First-principles data

PBEsol ΔSCF on r²SCAN+rVV10 geometries run on HfO₂ (amorphous, 6.7 surface F per nm²), C atom (bonded to 3 H and Ga, and to Hf of the surface) of intact adsorbed GaMe3, at a coverage of 0.84/nm² (remark: not checked against measurements; one small patch, and a learned potential made the glass; the surface is metastable, as it has a lower form) finished: C 1s core-level shift relative to C bonded to 3 H and Ga in gas-phase GaMe3 = -0.27 eV